{"compound": "Si0.5Ge0.5(100) with Si–OH and Ge–H on each Si–Ge dimer, placed on alternate sides of the dimer row", "system": "reaction O-H* + Ti(NMe2)4 → O-Ti(NMe2)3* + HNMe2 (first ligand exchange), 1.22 nm² cell", "method": "r2SCAN+rVV10", "remark": "one random arrangement of the alloy", "transition-state interatomic distance of the H–N bond made in the reaction [Å]": 1.32, "transition-state interatomic distance of the Ti–O bond made in the reaction [Å]": 3.32, "d(O–H) at the TS (bond cleaved) [Å]": 1.17, "d(Ti–N) at the TS (bond cleaved) [Å]": 2.05, "lower bound on the imaginary mode frequency at the first-order saddle point [cm⁻¹]": 513}
{"compound": "bare RuO2 film surface, (110) orientation", "system": "reaction N2H4 → NHNH2* + H* (dissociative adsorption), 1.18 nm² cell", "method": "r2SCAN+rVV10", "remark": "r2SCAN+rVV10's magnetism here may be an artefact", "d(H–N) at the TS (bond cleaved) [Å]": 1.32, "lower bound on the imaginary mode frequency at the first-order saddle point [cm⁻¹]": 1219}
{"compound": "α-cristobalite SiO2(101) with 4.9 single silanols per nm²", "system": "reaction O-H* + B(NMe2)3 → O-B(NMe2)2* + HNMe2 (first ligand exchange), 1.63 nm² cell", "method": "r2SCAN+rVV10", "TS bond length of the new H-N bond [Å]": 1.02, "TS bond length of the new B-O bond [Å]": 2.19, "TS bond length of the scissile O-H bond [Å]": 2.25, "TS bond length of the scissile B-N bond [Å]": 1.60}
{"compound": "amorphous HfO2 with an areal OH density of 6.7 groups/nm²", "system": "reaction O-H* + Ta(NtBu)(NEt2)3 → O-Ta(NtBu)(NEt2)2* + HNEt2 (first ligand exchange), 1.19 nm² cell", "method": "r2SCAN+rVV10", "remark": "crowded by its periodic images; one patch of a glass that a learned potential made", "transition-state interatomic distance of the H–N bond made in the reaction [Å]": 1.35, "transition-state interatomic distance of the Ta–O bond made in the reaction [Å]": 2.17, "d(O–H) at the TS (bond cleaved) [Å]": 1.15, "d(Ta–N) at the TS (bond cleaved) [Å]": 2.18, "lower bound on the imaginary mode frequency at the first-order saddle point [cm⁻¹]": 485}
{"compound": "hydroxylated β-Ga2O3(010), with 5.8 terminal OH and 5.8 bridging OH per nm²", "system": "reaction O-H* + In(NMe2)3 → O-In(NMe2)2* + HNMe2 (first ligand exchange), 1.37 nm² cell", "method": "r2SCAN+rVV10", "transition-state interatomic distance of the H–N bond made in the reaction [Å]": 1.27, "transition-state interatomic distance of the In–O bond made in the reaction [Å]": 2.19, "d(O–H) at the TS (bond cleaved) [Å]": 1.21, "d(In–N) at the TS (bond cleaved) [Å]": 2.14, "lower bound on the imaginary mode frequency at the first-order saddle point [cm⁻¹]": 424}
{"compound": "(0001)-oriented α-Al2O3 with a hydroxylated surface, 15.3 bridge-bonded OH per nm²", "system": "reaction O-H* + Fe(iPr-amd)2 → O-Fe(iPr-amd)* + HiPr-amd (first ligand exchange; iPr-amd = N,N'-diisopropylacetamidinato), 1.37 nm² cell", "method": "r2SCAN+rVV10", "remark": "crowded by its periodic images", "transition-state interatomic distance of the H–N bond made in the reaction [Å]": 1.33, "transition-state interatomic distance of the Fe–O bond made in the reaction [Å]": 2.20, "d(O–H) at the TS (bond cleaved) [Å]": 1.23, "R(Fe-N) in the transition-state geometry, shorter of the two bonds broken [Å]": 2.04, "R(Fe-N) in the transition-state geometry, longer of the two bonds broken [Å]": 2.87, "lower bound on the imaginary mode frequency at the first-order saddle point [cm⁻¹]": 1086}
{"compound": "H-terminated Ge(100)-(2×1) with one H per dimer atom", "system": "reaction Ge-H* + Zr(NMe2)4 → Ge-Zr(NMe2)3* + HNMe2 (ligand exchange on a hydrogen-ended surface), 1.28 nm² cell", "method": "r2SCAN+rVV10", "transition-state interatomic distance of the H–N bond made in the reaction [Å]": 1.49, "transition-state interatomic distance of the Zr–Ge bond made in the reaction [Å]": 4.42, "d(Ge–H) at the TS (bond cleaved) [Å]": 1.72, "d(Zr–N) at the TS (bond cleaved) [Å]": 2.16, "lower bound on the imaginary mode frequency at the first-order saddle point [cm⁻¹]": 677}